{"compound": "hexagonal La2O3", "system": "nitrogen at the oxygen position paired with a hydrogen interstitial (N(O)–H(i)), charge -1, spin 1/2, on the O site with 6 La at a mean 2.73 Å, about C3v symmetry, nucleus: La with 7 O at 2.36 to 2.82 Å, 4.23 Å from the atom with the most spin, mean of 3 alike", "method": "DFT-HSE06", "remark": "hardly checked against measurements for such a metal; this charge is never the stable one; the orbital term is left out, and may be large; the isotropic part lacks core polarization", "¹³⁹La isotropic hyperfine coupling constant [MHz]": -9.68, "anisotropic ¹³⁹La hyperfine coupling constant b (A∥ = a + 2b) [MHz]": 2.13}